{"formula": "monoclinic TaW3S7Se", "sg": "Pm", "case": "neutral Cu interstitial defect (Cu_i), 24-atom simulation cell, with respect to the elemental phases", "xc": "rVV10", "formation energy [eV]": 0.2}
{"formula": "trigonal Na2SrO2", "sg": "P-3m1", "case": "neutral missing Na atom (v_Na), 45-atom simulation cell, with respect to the elemental phases", "xc": "MACE-MPA-0 (machine-learned potential)", "formation energy [eV]": 1.3}
{"formula": "monoclinic Rh3Pt5", "sg": "C2", "case": "neutral missing Pt atom (v_Pt) (next to 8 Pt and 4 Rh), supercell of 32 atoms, under rhodium-rich conditions", "xc": "WC", "remark": "doubtful: it includes the strain energy of another functional's geometry", "formation energy [eV]": 1.5}
{"formula": "tetragonal Ca5GaGe2", "sg": "I4/mcm", "case": "neutral missing Ga atom (v_Ga), 32-atom simulation cell, with respect to the elemental phases", "xc": "SevenNet-0 (machine-learned potential)", "formation energy [eV]": 1.1}
{"formula": "Mg2HgZn5S8", "sg": "P3m1", "case": "neutral S vacancy (site 2 of 8), 64-atom cell, from the pure elements", "xc": "DFT-PBEsol", "formation energy [eV]": 2.3}
{"formula": "tetragonal K5CoSeO2", "sg": "P4/mmm", "case": "neutral missing O atom (v_O), 36-atom simulation cell, with respect to the elemental phases", "xc": "DFT-PBEsol", "formation energy [eV]": 5.8}
{"formula": "trigonal La9In3O2", "sg": "P-3m1", "case": "neutral In interstitial (In_i), 28-atom simulation cell, with respect to the elemental phases", "xc": "DFT-PBEsol", "formation energy [eV]": 1.8}
{"formula": "orthorhombic Ti4C3O", "sg": "Cmmm", "case": "neutral missing C atom (v_C) (site 1 of 2), 32-atom simulation cell, with respect to the elemental phases", "xc": "DFT-HSE06", "remark": "doubtful: it includes the strain energy of another functional's geometry", "formation energy [eV]": 2.3}
{"formula": "cubic LaYAl2", "sg": "Fm-3m", "case": "neutral missing Y atom (v_Y), 32-atom simulation cell, with respect to the elemental phases", "xc": "DFT-HSE06", "remark": "doubtful: it includes the strain energy of another functional's geometry", "formation energy [eV]": 2.5}
{"formula": "HfZr5NbN7", "sg": "R3m", "case": "neutral Zr vacancy (site 2 of 5), 42-atom cell, from the pure elements", "xc": "DFT-HSE06", "remark": "doubtful: it includes the strain energy of another functional's geometry", "formation energy [eV]": 2.6}
{"formula": "rhombohedral TiSn3S7Se", "sg": "R3m", "case": "neutral Se interstitial (Se_i), 24-atom simulation cell, with respect to the elemental phases", "xc": "DFT-r2SCAN", "formation energy [eV]": 1.7}
{"formula": "tetragonal ZrGaSe", "sg": "P4/nmm", "case": "neutral Ga interstitial (Ga_i), 24-atom simulation cell, with respect to the elemental phases", "xc": "DFT (LDA)", "remark": "doubtful: it includes the strain energy of another functional's geometry", "formation energy [eV]": 0.2}
{"formula": "orthorhombic Pb4Sn3S7", "sg": "Imm2", "case": "neutral S antisite on the Pb site (S_Pb) (site 3 of 4), 28-atom simulation cell, with respect to the elemental phases", "xc": "r²SCAN+rVV10", "formation energy [eV]": 2.8}
{"formula": "rhombohedral Y5CN4", "sg": "R-3m", "case": "neutral C interstitial (C_i), 30-atom simulation cell, with respect to the elemental phases", "xc": "DFT (LDA)", "remark": "doubtful: it includes the strain energy of another functional's geometry", "formation energy [eV]": -1.8}
{"formula": "triclinic Rb2AgAsS4", "sg": "P-1", "case": "neutral missing Ag atom (v_Ag), 32-atom simulation cell, with respect to the elemental phases", "xc": "DFT-r2SCAN", "formation energy [eV]": 1.3}
{"formula": "orthorhombic La3Ga3Ge", "sg": "Imm2", "case": "neutral Ga antisite on the Ge site (Ga_Ge), 35-atom simulation cell, with respect to the elemental phases", "xc": "PET-OMAD-S (machine-learned potential)", "formation energy [eV]": 0.5}
{"formula": "tetragonal Ca2Mg3La", "sg": "P4/mmm", "case": "neutral Mg antisite on the La site (Mg_La), 72-atom simulation cell, with respect to the elemental phases", "xc": "DFT-PBEsol", "formation energy [eV]": 0.2}
{"formula": "triclinic ordered GaTe0.375Se0.125S0.5", "sg": "P1", "case": "neutral Se antisite on the Te site (Se_Te) (site 1 of 3), 32-atom simulation cell, with respect to the elemental phases", "xc": "GAM", "remark": "doubtful: it includes the strain energy of another functional's geometry", "formation energy [eV]": -0.7}
{"formula": "monoclinic Y4AuGaO", "sg": "P2_1/m", "case": "neutral Au antisite on the Ga site (Au_Ga), 28-atom simulation cell, with respect to the elemental phases", "xc": "DFT-PBEsol", "formation energy [eV]": -0.3}
{"formula": "monoclinic Li2TaO3", "sg": "C2/m", "case": "neutral missing O atom (v_O) (site 1 of 2), 36-atom simulation cell, with respect to the elemental phases", "xc": "DFT-PBEsol", "formation energy [eV]": 6.1}
{"formula": "rhombohedral Cr2MoVO6", "sg": "R3", "case": "neutral missing vanadium atom (Va_V), 40-atom simulation cell, with respect to the elemental phases", "xc": "DFT-PBEsol", "formation energy [eV]": 3.1}
{"formula": "monoclinic ordered W0.5Mo0.5P1.25As0.75", "sg": "Cm", "case": "neutral missing As atom (v_As) (next to 2 Mo, 1 P and 1 W), 36-atom simulation cell, with respect to the elemental phases", "xc": "r²SCAN+SOC", "remark": "doubtful: it includes the strain energy of another functional's geometry", "formation energy [eV]": 3.0}
{"formula": "monoclinic Sn3Si4", "sg": "C2/m", "case": "neutral missing Sn atom (v_Sn) (site 3 of 3), supercell of 42 atoms, under tin-rich conditions", "xc": "MS-PBEl", "remark": "doubtful: it includes the strain energy of another functional's geometry", "formation energy [eV]": 3.6}
{"formula": "HfPdSn", "sg": "P63mc", "case": "neutral Pd vacancy, 36-atom cell, from the pure elements", "xc": "DFT-r2SCAN", "formation energy [eV]": 2.0}